- Si₀.₅Ge₀.₅(100)-(2×1), with one H on each dimer atom, after replacing 0.8 H per nm² by Br, 1.23 nm² surface cell: r²SCAN+rVV10 (remark: from a provisional projection; one random arrangement of the alloy) mean ICOHP per Br-Si bond, added Br with 1 Si neighbors -6.10 eV, mean ICOBI per Br–Si bond, added Br with 1 Si neighbors 0.89